Simulation summary

We ran DFT (r2SCAN) on NbMo2Pt2Si6 (Cm) and found that its density is 8.819 g/cm³, its mean distance to the nearest neighbour is 2.502 Å, its lattice constant a is 8.852 Å, its lattice constant b is 3.322 Å, its lattice constant c is 11.14 Å and its β of the conventional cell is 104.1 °.